Simulation summary

Ti3Ru in P4/mmm, (110) surface, 8.6 Å film / DFT-HSE06 (remark: doubtful: it includes the strain energy of another functional's geometry) / surface energy: 2.04 J/m^2
TaLaCa₂O₆(010) slab in No. 12, d_slab = 11.7 Å / DFT-HSE06 / surface energy: 0.92 J/m^2
SrGeSe3 in C2/m, (001) surface, 18.8 Å film / DFT-HSE06 (remark: doubtful: it includes the strain energy of another functional's geometry) / surface energy: 0.14 J/m^2
CoMgAs(010) slab in No. 62, d_slab = 9.8 Å / HISS (remark: doubtful: it includes the strain energy of another functional's geometry) / surface energy: 1.22 J/m^2
AuPd₂La(001) slab in No. 51, d_slab = 13.7 Å / vdW-DF (remark: doubtful: it includes the strain energy of another functional's geometry) / surface energy: 1.06 J/m^2
AlZn(100) slab in No. 129, d_slab = 7.0 Å / DFT-PBEsol / surface energy: 1.06 J/m^2
CoNi2Zn in I4/mmm, (100) surface, 7.1 Å film / DFT (LDA) (remark: doubtful: it includes the strain energy of another functional's geometry) / surface energy: 2.80 J/m^2
Al₃Ni₃PtCo(110) slab in No. 99, d_slab = 8.0 Å / PET-OMat-S (machine-learned potential) / surface energy: 1.76 J/m^2
SnPt₂(100) slab in No. 139, d_slab = 3.9 Å / PET-MAD-S 1.6 (machine-learned potential) / surface energy: 1.47 J/m^2
Co₂Sc₃Si₄(010) slab in No. 12, d_slab = 7.8 Å / DFT (LDA) (remark: doubtful: it includes the strain energy of another functional's geometry) / surface energy: 2.31 J/m^2
Y3CuO6 in P-1, (110) surface, 8.6 Å film / SevenNet-l3i5 (machine-learned potential) / surface energy: 0.99 J/m^2
AgCs₃F₄(100) slab in No. 71, d_slab = 6.0 Å / DFT-PBEsol / surface energy: 0.35 J/m^2
Ni₂PdCo₂(110) slab in No. 139, d_slab = 5.4 Å / DFT-PBEsol / surface energy: 2.46 J/m^2
Al₃GaBAs₅(100) slab in No. 44, d_slab = 7.7 Å / DFT-HSE06 / surface energy: 0.73 J/m^2
In₂MgSr₃(110) slab in No. 123, d_slab = 8.6 Å / N12 (remark: doubtful: it includes the strain energy of another functional's geometry) / surface energy: 0.61 J/m^2
Al₅Cu(101) slab in No. 123, d_slab = 5.4 Å / DFT (LDA) (remark: doubtful: it includes the strain energy of another functional's geometry) / surface energy: 1.20 J/m^2